Computed values

Crystal; Space group; System; Method; Remark; Result
AsB₃O₆; C2, No. 5; -; HSE; -; theoretical band gap 6.2 eV
Lu2Al2GaN5; R-3m; -; HSE; -; energy of formation -1.1 eV per atom
cristobalite-type GeO₂; P4₁2₁2, No. 92; (110) biaxial strain, ε∥ = +3%, ε⊥ = 0; PET-OMAD-S (machine-learned potential); -; "energy relative to the unstrained cell 3.630 meV/atom; mean in-plane stress, positive in tension 1.257 GPa"
YNaO₂; C2/m, No. 12; -; B1WC; -; theoretical band gap 5.8 eV
Ba₃Ti₂O₆; I4/mmm, No. 139; -; HSE; -; density of states within about 0.4 eV of the Fermi level 0.216 states/eV per atom
Tl₄GeSb₂Te; I-42m, No. 121; -; r²SCAN; without LO-TO splitting; top optical phonon 197 cm⁻¹
CrVO4-type InVO₄; -; -; HSE; -; longest distance from O to its first shell of neighbours 1.766 Å
B20 RuGe; P213; +0.5% uniaxial strain along [110]; r²SCAN; without LO-TO splitting; top optical phonon 299 cm⁻¹